hexagonal SiC (4H, P6₃mc) containing 7.6×10²⁰ Bi atoms/cm³ in place of 1.56% of the C atoms, neutral dopants periodically arranged on hexagonal sites (4 Si neighbors, symmetry 3m), undoped lattice constants from r2SCAN, SOC omitted | HSE06 on r2SCAN geometries (remark: not checked against measurements; another form is close in energy, and other methods may prefer it; the valence band edge is ill-defined) | theoretical mean energy of the in-gap dopant band (VBM = 0): 0.33 eV | theoretical onset of the in-gap impurity band (VBM set to zero): 0.11 eV | theoretical highest energy of the in-gap dopant band relative to the VB edge: 0.55 eV | electron occupancy of the impurity band in the bandgap: 100 % | Bi character of the in-gap impurity band: 27 % | combined contribution of the sites adjacent to the Bi dopant to the in-gap defect band: 13 %
F-43m BP with [Mg_B] = 1.3×10²¹ cm⁻³ (3.12% of B sites), non-SOC calculation, ordered array of neutral impurities, host at its undoped r2SCAN lattice constants | HSE06 on r2SCAN geometries (remark: not checked against measurements; its carriers are neither clearly free nor bound; the valence band edge is ill-defined) | theoretical mean energy of the in-gap dopant band (VBM = 0): 0.11 eV | theoretical onset of the in-gap impurity band (VBM set to zero): -0.13 eV | theoretical highest energy of the in-gap dopant band relative to the VB edge: 0.38 eV | electron occupancy of the impurity band in the bandgap: 75 % | Mg character of the in-gap impurity band: 4 % | combined contribution of the sites adjacent to the Mg dopant to the in-gap defect band: 31 %
heavily doped β-Ga2O3 (C2/m) in which Bi occupies 1.67% of the Ga positions (N_Bi = 6.3×10²⁰ cm⁻³), neutral dopant in a periodic supercell, site coordinated by 6 O, undoped r2SCAN lattice parameters, without SOC | r2SCAN (remark: not checked against measurements) | theoretical mean energy of the in-gap dopant band (VBM = 0): 1.24 eV | theoretical onset of the in-gap impurity band (VBM set to zero): 1.18 eV | theoretical highest energy of the in-gap dopant band relative to the VB edge: 1.26 eV | electron occupancy of the impurity band in the bandgap: 100 % | Bi character of the in-gap impurity band: 27 % | combined contribution of the sites adjacent to the Bi dopant to the in-gap defect band: 59 %
β-Ga2O3 (C2/m) with 8.33% As occupancy of the Ga sublattice (N_As = 3.2×10²¹ cm⁻³), neutral dopant in a periodic supercell, site coordinated by 6 O, undoped r2SCAN lattice parameters, Cs site symmetry, without SOC | LAK on r2SCAN geometries (remark: not checked against measurements) | theoretical mean energy of the in-gap dopant band (VBM = 0): 1.89 eV | theoretical onset of the in-gap impurity band (VBM set to zero): 1.34 eV | theoretical highest energy of the in-gap dopant band relative to the VB edge: 2.09 eV | electron occupancy of the impurity band in the bandgap: 100 % | As character of the in-gap impurity band: 30 % | combined contribution of the sites adjacent to the As dopant to the in-gap defect band: 58 %
ZnO:Pb (P63mc, [Pb] = 1.2×10²¹ cm⁻³, 2.78% of Zn sites), non-SOC calculation, ordered array of neutral impurities, host at its undoped r2SCAN lattice constants | r2SCAN (remark: not checked against measurements) | theoretical mean energy of the in-gap dopant band (VBM = 0): 0.55 eV | theoretical onset of the in-gap impurity band (VBM set to zero): 0.23 eV | theoretical highest energy of the in-gap dopant band relative to the VB edge: 0.61 eV | electron occupancy of the impurity band in the bandgap: 100 % | Pb character of the in-gap impurity band: 22 % | combined contribution of the sites adjacent to the Pb dopant to the in-gap defect band: 55 %
cubic BN (F-43m) containing 5.3×10²¹ cm⁻³ substitutional Zn on B sites (6.25% site fraction), non-SOC calculation, ordered array of neutral impurities, host at its undoped r2SCAN lattice constants | LAK on r2SCAN geometries (remark: not checked against measurements; its carriers are neither clearly free nor bound; the valence band edge is ill-defined) | theoretical mean energy of the in-gap dopant band (VBM = 0): 0.19 eV | theoretical onset of the in-gap impurity band (VBM set to zero): -0.15 eV | theoretical highest energy of the in-gap dopant band relative to the VB edge: 0.57 eV | electron occupancy of the impurity band in the bandgap: 60 % | Zn character of the in-gap impurity band: 19 % | combined contribution of the sites adjacent to the Zn dopant to the in-gap defect band: 41 %
diamond (Fd-3m) with Te on 3.12% of the C sites (5.5×10²¹ cm⁻³), periodic array of neutral dopants, at the undoped r2SCAN lattice, site symmetry 3m, no spin-orbit coupling | r2SCAN (remark: not checked against measurements; another form is close in energy, and other methods may prefer it; its carriers are neither clearly free nor bound) | theoretical mean energy of the in-gap dopant band (VBM = 0): 3.59 eV | theoretical onset of the in-gap impurity band (VBM set to zero): 2.88 eV | theoretical highest energy of the in-gap dopant band relative to the VB edge: 3.91 eV | electron occupancy of the impurity band in the bandgap: 97 % | Te character of the in-gap impurity band: 35 % | combined contribution of the sites adjacent to the Te dopant to the in-gap defect band: 32 %
In2O3 (Ia-3) doped on In sites at an atomic ratio Bi/(Bi + In) = 6.25% (1.9×10²¹ cm⁻³), r2SCAN cell dimensions of the dopant-free crystal, periodic neutral dopants on 6-coordinate sites with O ligands, local point group -3, spin-orbit effects excluded | r2SCAN (remark: not checked against measurements; another form is close in energy, and other methods may prefer it) | theoretical mean energy of the in-gap dopant band (VBM = 0): 0.99 eV | theoretical onset of the in-gap impurity band (VBM set to zero): 0.51 eV | theoretical highest energy of the in-gap dopant band relative to the VB edge: 1.09 eV | electron occupancy of the impurity band in the bandgap: 100 % | Bi character of the in-gap impurity band: 24 % | combined contribution of the sites adjacent to the Bi dopant to the in-gap defect band: 60 %